{"formula": "Ga3AlN3Sb", "sg": "R3m", "xc": "r²SCAN", "computed energy gap [eV]": 0.00}
{"formula": "CTe", "sg": "P213", "xc": "vdW-DF3-opt2", "computed energy gap [eV]": 0.00}
{"formula": "Pt2Zn2Ge", "sg": "P-3m1", "xc": "HSE06", "computed energy gap [eV]": 0.00}
{"formula": "HfTaTiSi6", "sg": "P2", "xc": "r²SCAN", "computed energy gap [eV]": 0.00}